DFT results

CHf6N5 in C2/m | r²SCAN | resistivity–mean free path product along the worst axis 12.6 ×10⁻¹⁶ Ω m²
Fe4Rh2Ir3 in C2/m | r²SCAN | resistivity–mean free path product along the worst axis 24.8 ×10⁻¹⁶ Ω m²